Within PET-MAD-S 1.6 (machine-learned potential), Ga<sub>6</sub>InAlSb<sub>6</sub>As<sub>2</sub> (Imm2) is found to have a mean atomic volume of 28.2 Å³/atom.

Within PET-OMat-S (machine-learned potential), the (010) surface of TaNb2CN2 (Immm) (8.8 Å film) is found to have a surface energy per unit area of 1.05 J/m2.

Within RPBE, Cr<sub>2</sub>VO<sub>6</sub> (P4<sub>2</sub>/mnm) is found to have a total magnetic moment per atom of 0.56 μB per atom.

A neutral Ba-on-Sr antisite (Ba<sub>Sr</sub>) in In<sub>2</sub>SrBaO<sub>5</sub> (Cc) (36-atom host supercell, chemical potentials taken from the elemental phases) was studied in r²SCAN (remark: doubtful: it includes the strain energy of another functional's geometry), where its formation energy equals 0.19 eV.

the NiCoFe<sub>2</sub>(010) surface (Cm) (6.3-Å-thick slab) was studied in r²SCAN+rVV10, where its electronic density of states near the Fermi level (within about 0.2 eV) equals 0.714 states/eV per atom, its spin polarization near E<sub>F</sub> equals -64.81 % and its largest atomic spin magnetic moment equals 3.150 μB.

Within vdW-DF, the (11-20) surface of AgCuAl2 (R3m) (7.2 Å film) is found to have a calculated VBM–CBM gap of 0.00 eV.

Mn-site Ag (Ag<sub>Mn</sub>) in L12 Pt<sub>3</sub>Mn (Pm-3m) (1 of 8 replaced) was studied in GGA-PBE, where its energy of substitution equals 1.57 eV.

AgKGeO<sub>3</sub> (C2/c) was studied in GGA-PBEsol, where its conduction-band effective mass equals 0.36 m_e.

Within GGA-PBEsol, Rh<sub>3</sub>Ag (Pm-3m) is found to have a mean atomic volume of 14.3 Å³/atom.

Within r²SCAN, the Al<sub>6</sub>Cu<sub>2</sub>Ru(10-10) surface (P-3m1) (7.1-Å-thick slab) (remark: doubtful: it includes the strain energy of another functional's geometry) is found to have a surface energy per unit area of 1.60 J/m2.

Within GGA-PBEsol, C-site B (B<sub>C</sub>) in MAX-phase GaTa<sub>2</sub>C (1 of 8 replaced) is found to have an electronic density of states near the Fermi level (within about 0.4 eV) of 0.340 states/eV per atom.

C16 Zr2Ni (I4/mcm) was studied in GGA-PBEsol, where its electronic density of states near the Fermi level (within about 0.2 eV) equals 1.087 states/eV per atom.

Within GGA-PBEsol, a neutral P-site vacancy (V<sub>P</sub>) (next to 1 Ga and 3 In) in GaInP<sub>2</sub> (P3m1) (36-site supercell) (remark: doubtful) is found to have a net spin magnetisation per cell of 0.394 μB and a largest atomic spin magnetic moment of 0.034 μB.

Within PBE+D3(BJ), the rock-salt CsI(110) surface (10.8-Å-thick slab) is found to have an EA of 1.59 eV. Measurements on CsI (Pm-3m) find an electron affinity of 0.1 eV.

Within GGA-PBEsol, the bcc Mo(110) surface (17.9-Å-thick slab) (remark: doubtful: it includes the strain energy of another functional's geometry) is found to have a surface energy per unit area of 3.23 J/m2. As measured, Mo (Im-3m) has a mean surface energy of 2.6 J/m².

A neutral In-on-Al antisite in InAlSb2 (P-4m2) (32-atom cell, from the pure elements) was studied in GGA-PBEsol, where its formation energy equals 0.07 eV.